Simulation summary

compound; space group; theory; result
YbAg3; Pmmn; PBEsol, quasi-harmonic to first order; "mean linear thermal expansion at 300 K by PBEsol 22.6 10⁻⁶/K; mean Grüneisen parameter at 300 K by PBEsol 2.35; thermal pressure coefficient at 300 K by PBEsol 5.06 MPa/K"
tetragonal Ga2Mg5Pb; I4/mcm, no. 140; PBEsol, quasi-harmonic to first order; "mean linear thermal expansion at 300 K by PBEsol 20.4 10⁻⁶/K; mean Grüneisen parameter at 300 K by PBEsol 1.33; thermal pressure coefficient at 300 K by PBEsol 2.44 MPa/K"
tetragonal CaH2Pd; P4/mmm, no. 123; PBEsol, quasi-harmonic to first order; "mean linear thermal expansion at 300 K by PBEsol 14.2 10⁻⁶/K; mean linear thermal expansion from 300 to 1000 K by PBEsol 18.3 10⁻⁶/K; mean Grüneisen parameter at 300 K by PBEsol 1.33"
rhombohedral Al2BC; R-3m, no. 166; PBEsol, quasi-harmonic to first order; "mean linear thermal expansion at 300 K by PBEsol 12.9 10⁻⁶/K; mean linear thermal expansion from 300 to 1000 K by PBEsol 15.1 10⁻⁶/K; mean Grüneisen parameter at 300 K by PBEsol 2.19"
SrTa2S4; Imm2; PBEsol, quasi-harmonic to first order; "mean linear thermal expansion at 300 K by PBEsol 7.2 10⁻⁶/K; mean linear thermal expansion from 300 to 1000 K by PBEsol 7.8 10⁻⁶/K; mean Grüneisen parameter at 300 K by PBEsol 1.02"
Ca2RuH6; Fm-3m; PBEsol, quasi-harmonic to first order; "mean linear thermal expansion at 300 K by PBEsol 18.1 10⁻⁶/K; mean Grüneisen parameter at 300 K by PBEsol 1.50"
cubic Mg3Rh5; Im-3m, no. 229; PBEsol, quasi-harmonic to first order; "mean linear thermal expansion at 300 K by PBEsol 11.8 10⁻⁶/K; mean linear thermal expansion from 300 to 1000 K by PBEsol 12.6 10⁻⁶/K; mean Grüneisen parameter at 300 K by PBEsol 2.04; thermal pressure coefficient at 300 K by PBEsol 5.60 MPa/K"
YRu2Si2; I4/mmm; PBEsol, quasi-harmonic to first order; "mean linear thermal expansion at 300 K by PBEsol 6.8 10⁻⁶/K; mean linear thermal expansion from 300 to 1000 K by PBEsol 7.4 10⁻⁶/K; mean Grüneisen parameter at 300 K by PBEsol 1.44; thermal pressure coefficient at 300 K by PBEsol 3.26 MPa/K"
orthorhombic AuLaY; Pnma, no. 62; PBEsol, quasi-harmonic to first order; "mean linear thermal expansion at 300 K by PBEsol 13.4 10⁻⁶/K; mean linear thermal expansion from 300 to 1000 K by PBEsol 13.9 10⁻⁶/K; mean Grüneisen parameter at 300 K by PBEsol 1.49; thermal pressure coefficient at 300 K by PBEsol 2.28 MPa/K"
tetragonal LaRuSi3; I4mm, no. 107; PBEsol, quasi-harmonic to first order; "mean linear thermal expansion at 300 K by PBEsol 8.5 10⁻⁶/K; mean linear thermal expansion from 300 to 1000 K by PBEsol 9.3 10⁻⁶/K; mean Grüneisen parameter at 300 K by PBEsol 1.49"
Pd2Cd2In; P4/mbm; PBEsol, quasi-harmonic to first order; "mean linear thermal expansion at 300 K by PBEsol 12.3 10⁻⁶/K; mean linear thermal expansion from 300 to 1000 K by PBEsol 12.6 10⁻⁶/K; mean Grüneisen parameter at 300 K by PBEsol 1.76"
tetragonal Al2S4Zn; I-42m, no. 121; PBEsol, quasi-harmonic to first order; "mean linear thermal expansion at 300 K by PBEsol 6.8 10⁻⁶/K; mean linear thermal expansion from 300 to 1000 K by PBEsol 7.8 10⁻⁶/K; mean Grüneisen parameter at 300 K by PBEsol 0.57"
La2Yb2Sb3; I213; PBEsol, quasi-harmonic to first order; "mean linear thermal expansion at 300 K by PBEsol 13.9 10⁻⁶/K; mean linear thermal expansion from 300 to 1000 K by PBEsol 14.3 10⁻⁶/K; mean Grüneisen parameter at 300 K by PBEsol 1.47; thermal pressure coefficient at 300 K by PBEsol 2.07 MPa/K"
cubic Ba4Bi3; I-43d, no. 220; PBEsol, quasi-harmonic to first order; "mean linear thermal expansion at 300 K by PBEsol 18.3 10⁻⁶/K; mean Grüneisen parameter at 300 K by PBEsol 1.47; thermal pressure coefficient at 300 K by PBEsol 1.49 MPa/K"
orthorhombic B3CNb5; Cmcm, no. 63; PBEsol, quasi-harmonic to first order; "mean linear thermal expansion at 300 K by PBEsol 5.1 10⁻⁶/K; mean linear thermal expansion from 300 to 1000 K by PBEsol 6.1 10⁻⁶/K; mean Grüneisen parameter at 300 K by PBEsol 1.46; thermal pressure coefficient at 300 K by PBEsol 3.88 MPa/K"
trigonal P2PaRh2; P-3m1, no. 164; PBEsol, quasi-harmonic to first order; "mean linear thermal expansion at 300 K by PBEsol 6.8 10⁻⁶/K; mean linear thermal expansion from 300 to 1000 K by PBEsol 7.5 10⁻⁶/K; mean Grüneisen parameter at 300 K by PBEsol 1.66; thermal pressure coefficient at 300 K by PBEsol 3.76 MPa/K"
cubic CaDyH6Re; F-43m, no. 216; PBEsol, quasi-harmonic to first order; "mean linear thermal expansion at 300 K by PBEsol 15.8 10⁻⁶/K; mean Grüneisen parameter at 300 K by PBEsol 1.69"
CsCl-type PdYb; -; PBEsol, quasi-harmonic to first order; "mean linear thermal expansion at 300 K by PBEsol 15.4 10⁻⁶/K; mean linear thermal expansion from 300 to 1000 K by PBEsol 15.8 10⁻⁶/K; mean Grüneisen parameter at 300 K by PBEsol 1.75; thermal pressure coefficient at 300 K by PBEsol 3.72 MPa/K"
half-Heusler GaLiSn; F-43m, no. 216; PBEsol, quasi-harmonic to first order; "mean linear thermal expansion at 300 K by PBEsol 18.9 10⁻⁶/K; mean Grüneisen parameter at 300 K by PBEsol 1.31; thermal pressure coefficient at 300 K by PBEsol 2.35 MPa/K"
NdRe4Si2; Cmmm; PBEsol, quasi-harmonic to first order; "mean linear thermal expansion at 300 K by PBEsol 5.7 10⁻⁶/K; mean linear thermal expansion from 300 to 1000 K by PBEsol 6.2 10⁻⁶/K; mean Grüneisen parameter at 300 K by PBEsol 1.37"
Zr2SnB2; P-6m2; PBEsol, quasi-harmonic to first order; "mean linear thermal expansion at 300 K by PBEsol 6.8 10⁻⁶/K; mean linear thermal expansion from 300 to 1000 K by PBEsol 7.9 10⁻⁶/K; mean Grüneisen parameter at 300 K by PBEsol 1.45; thermal pressure coefficient at 300 K by PBEsol 3.17 MPa/K"
cubic CuSe; F-43m, no. 216; PBEsol, quasi-harmonic to first order; "mean linear thermal expansion at 300 K by PBEsol 4.7 10⁻⁶/K; mean linear thermal expansion from 300 to 1000 K by PBEsol 5.6 10⁻⁶/K; mean Grüneisen parameter at 300 K by PBEsol 0.56"
YCdTlPb; Pmmm; PBEsol, quasi-harmonic to first order; "mean linear thermal expansion at 300 K by PBEsol 19.3 10⁻⁶/K; mean Grüneisen parameter at 300 K by PBEsol 2.03; thermal pressure coefficient at 300 K by PBEsol 3.35 MPa/K; thermal expansion along a at 300 K by PBEsol 13.3 10⁻⁶/K; thermal expansion along b at 300 K by PBEsol 25.6 10⁻⁶/K; thermal expansion along c at 300 K by PBEsol 19.2 10⁻⁶/K"
trigonal H3Ni2; P-3m1, no. 164; PBEsol, quasi-harmonic to first order; "mean linear thermal expansion at 300 K by PBEsol 22.0 10⁻⁶/K; mean Grüneisen parameter at 300 K by PBEsol 2.87; thermal pressure coefficient at 300 K by PBEsol 11.49 MPa/K"
orthorhombic Ca3Ga5Pd2Zn4; Immm, no. 71; PBEsol, quasi-harmonic to first order; "mean linear thermal expansion at 300 K by PBEsol 19.7 10⁻⁶/K; mean Grüneisen parameter at 300 K by PBEsol 1.87; thermal pressure coefficient at 300 K by PBEsol 4.22 MPa/K"
rock-salt LaO; -; PBEsol, quasi-harmonic to first order; "mean linear thermal expansion at 300 K by PBEsol 9.7 10⁻⁶/K; mean linear thermal expansion from 300 to 1000 K by PBEsol 10.7 10⁻⁶/K; mean Grüneisen parameter at 300 K by PBEsol 1.74; thermal pressure coefficient at 300 K by PBEsol 3.97 MPa/K"
tetragonal Ge2SmZn2; I4/mmm, no. 139; PBEsol, quasi-harmonic to first order; "mean linear thermal expansion at 300 K by PBEsol 17.2 10⁻⁶/K; mean linear thermal expansion from 300 to 1000 K by PBEsol 17.7 10⁻⁶/K; mean Grüneisen parameter at 300 K by PBEsol 1.98; thermal pressure coefficient at 300 K by PBEsol 4.31 MPa/K"
trigonal B2Hf3N3Sc; P3m1, no. 156; PBEsol, quasi-harmonic to first order; "mean linear thermal expansion at 300 K by PBEsol 6.1 10⁻⁶/K; mean linear thermal expansion from 300 to 1000 K by PBEsol 7.5 10⁻⁶/K; mean Grüneisen parameter at 300 K by PBEsol 1.63"
hexagonal Au2Ba; P6/mmm, no. 191; PBEsol, quasi-harmonic to first order; "mean linear thermal expansion at 300 K by PBEsol 14.4 10⁻⁶/K; mean linear thermal expansion from 300 to 1000 K by PBEsol 14.7 10⁻⁶/K; mean Grüneisen parameter at 300 K by PBEsol 1.30; thermal pressure coefficient at 300 K by PBEsol 1.97 MPa/K"
hexagonal B2Co3Gd; P6/mmm, no. 191; PBEsol, quasi-harmonic to first order; "mean linear thermal expansion at 300 K by PBEsol 7.9 10⁻⁶/K; mean linear thermal expansion from 300 to 1000 K by PBEsol 9.3 10⁻⁶/K; mean Grüneisen parameter at 300 K by PBEsol 1.57; thermal pressure coefficient at 300 K by PBEsol 5.17 MPa/K"
cubic Ac4Sn3; I-43d, no. 220; PBEsol, quasi-harmonic to first order; "mean linear thermal expansion at 300 K by PBEsol 11.0 10⁻⁶/K; mean linear thermal expansion from 300 to 1000 K by PBEsol 10.8 10⁻⁶/K; mean Grüneisen parameter at 300 K by PBEsol 1.28; thermal pressure coefficient at 300 K by PBEsol 1.46 MPa/K"
tetragonal AlGaSb2; P-4m2, no. 115; PBEsol, quasi-harmonic to first order; "mean linear thermal expansion at 300 K by PBEsol 5.4 10⁻⁶/K; mean linear thermal expansion from 300 to 1000 K by PBEsol 6.0 10⁻⁶/K; mean Grüneisen parameter at 300 K by PBEsol 0.64; thermal pressure coefficient at 300 K by PBEsol 0.85 MPa/K"